Calculated properties

Task: estimate the rev-vdW-DF2//PBE0-D3(BJ) result for the gas-phase reaction SiF2(CH3)2 → SiF2CH3 + CH3.
Answer: reaction enthalpy at 298 K 387.1 kJ/mol